Calculated properties

| Formula | Symmetry | System | Theory | Result | observed |
|---|---|---|---|---|---|
| Lu2Se2S | Immm | - | r²SCAN+rVV10 | crystallographic density D_x 7.05 g/cm3; energy relative to competing phases 29 meV per atom; E_coh per atom 5.68 eV per atom | - |
| Cr₄CuGaSe₈ | F-43m, cubic | - | DFT (r2SCAN) | crystallographic density D_x 5.59 g/cm3; energy relative to competing phases -25 meV per atom; E_coh per atom 3.71 eV per atom; density of states at the Fermi level 0.01 per eV per atom | - |
| F₅IrNa | C2/c, monoclinic | - | DFT (r2SCAN) | crystallographic density D_x 5.01 g/cm3; energy relative to competing phases 6 meV per atom; E_coh per atom 3.89 eV per atom | - |
| CdGa4P4S | R3m | - | DFT (r2SCAN) | crystallographic density D_x 4.30 g/cm3; energy relative to competing phases 21 meV per atom; E_coh per atom 3.45 eV per atom | - |
| AlFeMn | P-3m1, trigonal | no spin | DFT (r2SCAN) | crystallographic density D_x 6.86 g/cm3; E_coh per atom 3.65 eV per atom; density of states at the Fermi level 0.754 per eV per atom | - |
| Ni₉SbSi₂ | P4/mmm, tetragonal | - | DFT (r2SCAN) | crystallographic density D_x 8.79 g/cm3; energy relative to competing phases 27 meV per atom; E_coh per atom 4.79 eV per atom; density of states at the Fermi level 0.33 per eV per atom | - |
| Cr4AlGeC2 | P-6m2 | - | DFT (r2SCAN) | crystallographic density D_x 6.06 g/cm3; energy relative to competing phases 12 meV per atom; density of states at the Fermi level 0.47 per eV per atom | - |
| Co3Ni | Pm-3m | - | r²SCAN+rVV10 | crystallographic density D_x 9.23 g/cm3; energy relative to competing phases 15 meV per atom; E_coh per atom 4.98 eV per atom; density of states at the Fermi level 0.73 per eV per atom | - |
| InSc | P4/mmm, tetragonal | - | DFT (r2SCAN) | crystallographic density D_x 5.96 g/cm3; energy relative to competing phases -62 meV per atom; E_coh per atom 3.77 eV per atom; density of states at the Fermi level 0.54 per eV per atom | - |
| Cu₄Sr₂Zn₅ | Fmmm, orthorhombic | - | DFT (r2SCAN) | crystallographic density D_x 6.26 g/cm3; E_coh per atom 2.56 eV per atom; density of states at the Fermi level 0.439 per eV per atom | - |
| HfSiV | P4/nmm, tetragonal | - | DFT (r2SCAN) | crystallographic density D_x 9.00 g/cm3; energy relative to competing phases -85 meV per atom; E_coh per atom 6.02 eV per atom; density of states at the Fermi level 0.39 per eV per atom | - |
| cyclodecasulfur (S) | - | - | r²SCAN+rVV10 | crystallographic density D_x 2.10 g/cm3; energy relative to competing phases 27 meV per atom; E_coh per atom 3.05 eV per atom | S (Fddd): cohesive energy = 66.1 kcal/mol, or 2.87 eV per atom (0 K); S (S8 molecular solid, Fddd): density = 2.07 g/cm³ (298 K) |